r2SCAN run on Mo9W (P4/mmm, No. 123) finished: plasma energy ħω_p = 7.86 eV, root-mean-square Fermi velocity = 8.36 ×10⁵ m/s, ρλ = 7.07 ×10⁻¹⁶ Ω m², lowest plasma frequency ωp = 7.69 eV, highest plasma frequency ωp in any direction = 7.95 eV, resistivity scaling figure of merit ρλ for the best axis = 6.98 ×10⁻¹⁶ Ω m²
r2SCAN run on NiPt4Cu (P4/mmm) finished: plasma energy ħω_p = 6.78 eV, root-mean-square Fermi velocity = 6.15 ×10⁵ m/s, ρλ = 7.29 ×10⁻¹⁶ Ω m², lowest plasma frequency ωp = 5.89 eV, highest plasma frequency ωp in any direction = 7.18 eV, resistivity scaling figure of merit ρλ for the best axis = 6.45 ×10⁻¹⁶ Ω m²
r2SCAN run on Au6La2Ge3 (P-62m, No. 189) finished: plasma energy ħω_p = 3.44 eV, root-mean-square Fermi velocity = 4.87 ×10⁵ m/s, ρλ = 21.3 ×10⁻¹⁶ Ω m², lowest plasma frequency ωp = 2.83 eV, highest plasma frequency ωp in any direction = 4.41 eV, resistivity scaling figure of merit ρλ for the best axis = 14.2 ×10⁻¹⁶ Ω m²
r2SCAN run on V3Nb3Sb2 (R32, No. 155) finished: plasma energy ħω_p = 1.71 eV, root-mean-square Fermi velocity = 2.13 ×10⁵ m/s, ρλ = 39.4 ×10⁻¹⁶ Ω m², lowest plasma frequency ωp = 1.69 eV, highest plasma frequency ωp in any direction = 1.75 eV, resistivity scaling figure of merit ρλ for the best axis = 38.5 ×10⁻¹⁶ Ω m²
r2SCAN run on In4AuPdBa2 (Amm2, No. 38) finished: plasma energy ħω_p = 3.80 eV, root-mean-square Fermi velocity = 5.46 ×10⁵ m/s, ρλ = 19.9 ×10⁻¹⁶ Ω m², lowest plasma frequency ωp = 3.32 eV, highest plasma frequency ωp in any direction = 4.03 eV, resistivity scaling figure of merit ρλ for the best axis = 17.6 ×10⁻¹⁶ Ω m²
r2SCAN run on Au4Cr (I4/m, No. 87) finished: plasma energy ħω_p = 4.71 eV, root-mean-square Fermi velocity = 7.46 ×10⁵ m/s, ρλ = 17.7 ×10⁻¹⁶ Ω m², lowest plasma frequency ωp = 4.39 eV, highest plasma frequency ωp in any direction = 5.29 eV, resistivity scaling figure of merit ρλ for the best axis = 13.8 ×10⁻¹⁶ Ω m²
r2SCAN run on PtWNb6 (I4/mmm, No. 139) finished: plasma energy ħω_p = 4.88 eV, root-mean-square Fermi velocity = 4.68 ×10⁵ m/s, ρλ = 11.3 ×10⁻¹⁶ Ω m², lowest plasma frequency ωp = 4.25 eV, highest plasma frequency ωp in any direction = 5.17 eV, resistivity scaling figure of merit ρλ for the best axis = 10.1 ×10⁻¹⁶ Ω m²
r2SCAN run on Cu4Zr2YSi4 (Immm, No. 71) finished: plasma energy ħω_p = 3.08 eV, root-mean-square Fermi velocity = 3.70 ×10⁵ m/s, ρλ = 21.5 ×10⁻¹⁶ Ω m², lowest plasma frequency ωp = 2.45 eV, highest plasma frequency ωp in any direction = 3.54 eV, resistivity scaling figure of merit ρλ for the best axis = 15.2 ×10⁻¹⁶ Ω m²